Calculated properties

scheelite SrWO4 (I41/a), -4.5% biaxial strain in the (001) plane, other dimensions held; WC (remark: doubtful); electron effective mass 4.12 m_e
BiSbSeTe2, two-dimensional (2D) nanosheet; PBEsol; electron effective mass 0.09 m_e
Sb2Ti2O7 (#227), lattice fixed to that of Sb2Sn2O7; r²SCAN; electron effective mass 0.73 m_e
Sr2HfSnO6 (Fm-3m); PBE; electron effective mass 0.34 m_e